Calculated properties

- YCuSi (space group P4/nmm), Ga substituting for Si, 1 in 8: DFT (r2SCAN) cell parameter a 4.107 Å, c-axis lattice parameter 6.577 Å, mean dopant–neighbour distance over the 4 closest atoms 2.560 Å, change in cell volume per atom 0.840 %
- D88 Zr5Si3, Pb replacing Si, 8.33% Pb: DFT (r2SCAN) cell parameter a 8.041 Å, c-axis lattice parameter 5.604 Å, mean dopant–neighbour distance over the 11 closest atoms 3.027 Å, change in cell volume per atom 1.907 %
- tetragonal TaV2W3 (space group P4/mmm, No. 123), Mo replacing W (next to 8 V and 6 W), 1 in 12: DFT (r2SCAN) cell parameter a 3.122 Å, c-axis lattice parameter 9.375 Å, mean dopant–neighbour distance over the 14 closest atoms 2.855 Å, change in cell volume per atom -0.038 %
- hexagonal BaSn3O4 (space group P-62c, No. 190), Sr replacing Ba, 25% Sr: hybrid DFT (HSE06) cell parameter a 7.662 Å, c-axis lattice parameter 6.054 Å, mean dopant–neighbour distance over the 8 closest atoms 2.807 Å, change in cell volume per atom -1.544 %
- trigonal Cd4Zn2Se5Te (space group P3m1, No. 156), P replacing Se (site 2 of 5), 1 in 15: DFT (r2SCAN) cell parameter a 4.227 Å, c-axis lattice parameter 21.29 Å, mean dopant–neighbour distance over the 4 closest atoms 2.482 Å, change in cell volume per atom -1.129 %
- orthorhombic FeInGaO4 (space group Imma, No. 74): DFT (r2SCAN) cell parameter a 5.991 Å, b 6.253 Å, c-axis lattice parameter 8.611 Å
- trigonal Ta2W2Mo3P7 (space group P3m1, No. 156): DFT-PBEsol cell parameter a 3.228 Å, c-axis lattice parameter 22.54 Å
- Mg2Eu, (10-10)-oriented film, about 11 Å thick: DFT-PBEsol cell parameter a 6.220 Å, b 9.996 Å, average distance from each atom to its closest neighbor 3.225 Å, distance between the outermost atomic planes 9.009 Å
- hexagonal Mg3RuPd2Sn3 (space group P-62m, No. 189), Bi replacing Sn, 1 in 9: DFT (r2SCAN) cell parameter a 7.535 Å, c-axis lattice parameter 3.464 Å, mean dopant–neighbour distance over the 4 closest atoms 2.861 Å, change in cell volume per atom 2.140 %
- trigonal Sr3Bi2 (space group P-3m1, No. 164), Ge replacing Bi, 1 in 12: DFT (r2SCAN) cell parameter a 5.627 Å, c-axis lattice parameter 7.365 Å, mean dopant–neighbour distance over the 8 closest atoms 3.458 Å, change in cell volume per atom -1.251 %
- triclinic Cu2ZnSnS3Se (space group P1, No. 1): hybrid DFT (HSE06) cell parameter a 7.824 Å, b 10.31 Å, c-axis lattice parameter 10.31 Å
- tetragonal Cs2YbCl4 (space group I4/mmm, No. 139): DFT-PBEsol cell parameter a 5.316 Å, c-axis lattice parameter 17.02 Å
- D022 TaAl3, Na replacing Ta, 1 in 9: DFT (r2SCAN) cell parameter a 3.855 Å, c-axis lattice parameter 8.542 Å, mean dopant–neighbour distance over the 12 closest atoms 2.868 Å, change in cell volume per atom 1.448 %
- monoclinic ordered Ge0.3125Si0.6875 (space group Cm, No. 8): DFT (r2SCAN) cell parameter a 25.52 Å, b 3.897 Å, c-axis lattice parameter 6.739 Å
- orthorhombic SrTiSi2O7 (space group Cmcm, No. 63), Fe replacing Si, 1 in 8: hybrid DFT (HSE06) cell parameter a 5.346 Å, b 14.69 Å, c-axis lattice parameter 7.142 Å, mean dopant–neighbour distance over the 4 closest atoms 1.756 Å, change in cell volume per atom 1.564 %
- tetragonal TaTi19Rh12 (space group I4/mmm, No. 139): DFT (r2SCAN) cell parameter a 6.158 Å, c-axis lattice parameter 25.68 Å
- orthorhombic La5Ni2Al (space group Fmmm, No. 69), Fe replacing Ni, 1 in 8: DFT-PBEsol cell parameter a 11.11 Å, b 11.10 Å, c-axis lattice parameter 13.40 Å, mean dopant–neighbour distance over the 9 closest atoms 2.912 Å, change in cell volume per atom -0.141 %
- monoclinic Y2Fe2CSn2 (space group C2/m, No. 12): DFT-PBEsol cell parameter a 11.06 Å, b 4.056 Å, c-axis lattice parameter 7.085 Å
- Zr5Ga2C3 (space group C2/m): DFT (r2SCAN) cell parameter a 5.786 Å, b 3.340 Å, c-axis lattice parameter 16.92 Å
- tetragonal SrLa3Zn2 (space group P4/mmm, No. 123): DFT (r2SCAN) cell parameter a 3.852 Å, c-axis lattice parameter 13.37 Å, crystal density 5.316 g/cm3, average distance from each atom to its closest neighbor 3.313 Å, shortest interatomic distance 3.191 Å
- Fe2NiTe2, Co replacing Fe in a sheet, 1 in 8: DFT-PBEsol cell parameter a 4.535 Å, b 5.926 Å, distance between the outermost atomic planes 3.751 Å, d_avg (doped site to nearest atom) 2.254 Å, per-atom area change ΔA/A0 -0.525 %
- tetragonal TiPd2 (space group I4/mmm, No. 139): DFT (r2SCAN) cell parameter a 3.242 Å, c-axis lattice parameter 8.688 Å; vs observed: a = 3.24, c = 8.48 Å (MoSi2 type)
- orthorhombic Sc2In3AlN6 (space group Pmm2, No. 25), P replacing N (site 4 of 6), 1 in 12: DFT (r2SCAN) cell parameter a 3.242 Å, b 4.590 Å, c-axis lattice parameter 9.848 Å, mean dopant–neighbour distance over the 6 closest atoms 2.481 Å, change in cell volume per atom 5.790 %
- Ga2AlAs3 (space group P3m1): DFT (r2SCAN) cell parameter a 4.011 Å, c-axis lattice parameter 19.63 Å